bare RuAl (110) substrate, surface Ru atom (bonded to H, 6 Al and 4 Ru; level with the adsorbate-free surface's top heavy atom) beside intact adsorbed SiMe3(NMe2), areal coverage of 1.00 per square nanometer by RPBE ΔSCF on r2SCAN+rVV10 geometries (remark: its lab check passed, but had no case like this; its calibration, in a metal, may not carry over) => binding energy of the Ru 3d5/2 photoemission line (zero at the Fermi level, calibrated using one measured line) 278.63 eV
bare (110)-oriented molybdenum surface, Ru atom (bonded to 7 C, and to Mo of the surface) of intact adsorbed tricarbonyl(1,3-cyclohexadiene)ruthenium, areal coverage of 0.89 per square nanometer by r2SCAN ΔSCF on r2SCAN+rVV10 geometries (remark: its lab check passed, but had no case like this; its calibration, in a metal, may not carry over; less sure for a transition metal in a compound) => binding energy of the Ru 3d5/2 photoemission line (zero at the Fermi level, calibrated using one measured line) 280.69 eV
Ru(0001) slab with H adatoms in threefold fcc sites at full monolayer coverage, surface Ru atom (bonded to 2 H and 9 Ru; level with the adsorbate-free surface's top heavy atom; one of 3 alike) beside reacted CH3 (turned into CH4 (with H from the slab, with no bond to the surface)), areal coverage of 0.99 per square nanometer by PBEsol ΔSCF on r2SCAN+rVV10 geometries (remark: other products may be lower) => binding energy of the Ru 3d5/2 photoemission line (zero at the Fermi level, calibrated using one measured line) 279.74 eV, Ru 3d5/2 core-level shift with respect to the substrate line -0.25 eV